[r2SCAN+rVV10] amorphous SiO2 surface bearing 1.4 free OH groups per square nanometer, etch step (*O)SiF3 + HF(g) + H2O(g) → *OH + H2O(g) + SiF4(g) (HF breaking the last Si-O back bond, with H2O as the proton's relay; once the site has reacted with 2 HF), four-coordinate Si site, Si-F = 1.56/1.57/1.58 Å and Si-O = 1.59 Å in the initial state, 1.59 Å bond dissociates, 1.45 nm² periodic cell (remark: this method missed its lab check on barriers; a higher saddle may lie on the way; one patch of a glass that a learned potential made; one site of one small amorphous model; the saddle covers only a later part of the step; the surface is metastable, as it has a lower form): transition-state energy relative to the separated reactants = -0.78 eV